Computed values

Compound; Space group; System; Functional; Result
tetragonal CuAl2; #140; random substitution of copper by iridium, 11.9 per 100 lattice sites, or 36% of the Cu sites; PBEsol; "typical nearest-neighbor distance d(Ir–Ir) 3.75 Å; typical distance d(Ir–Cu) to the closest Cu atom 2.50 Å; typical distance d(Ir–Al) to the closest Al atom 2.52 Å; typical nearest-neighbor distance d(Cu–Cu) 2.38 Å; typical distance d(Cu–Al) to the closest Al atom 2.53 Å; typical nearest-neighbor distance d(Al–Al) 2.74 Å"
cubic CoSi2; #225; random substitution of cobalt by iridium, 2.9 per 100 lattice sites, or 9% of the Co sites; PBEsol; "typical nearest-neighbor distance d(Ir–Ir) 3.85 Å; typical distance d(Ir–Co) to the closest Co atom 3.77 Å; typical distance d(Ir–Si) to the closest Si atom 2.42 Å; typical nearest-neighbor distance d(Co–Co) 3.74 Å; typical distance d(Co–Si) to the closest Si atom 2.29 Å; typical nearest-neighbor distance d(Si–Si) 2.60 Å"